Calculated properties

shorted parallel-plate capacitor made of (0001)-oriented WZ Al0.67Sc0.33N and (111)-oriented, tantalum-terminated TaN electrodes, 8 cation planes thick, ordered alloy with zigzag chains of the rarer cation, rock-salt TaN strained to fit the film, abrupt single-domain model, polarized from bottom to top, with one N moved from the film's outermost layer into the electrode at the bottom interface, one per 55 Å², neutral cell; r2SCAN+rVV10 (remark: not checked against measurements; the electrode is strained by up to 5.4%; an electrode reconstructed); energy to transfer that N atom into the electrode 1.16 eV; defect-induced change in total Bader electron population of the bottom electrode's host atoms -0.95; Bader electron transfer from the defect to the top electrode atoms 0.05; moved-N Bader charge -1.69 e; d_pen of the moved N past the electrode's first metal plane 1.31 angstrom